Calculated properties

formula  system  theory  remark  Ni–F distance [Å]  nickel–nitrogen distance (centre to ligand) [Å]  smallest angle between Ni–F and Ni–N bonds at the same Ni atom [°]  largest F–Ni–N bond angle [°]  N-Ni-N bond angle [°]
gaseous NiF(iPr-amd)⁺  quartet, cation of: (N,N'-diisopropylacetamidinato)fluoronickel  ωB97X-D3(BJ)  a ground state's spin is unsure  1.727  1.993  135  141  65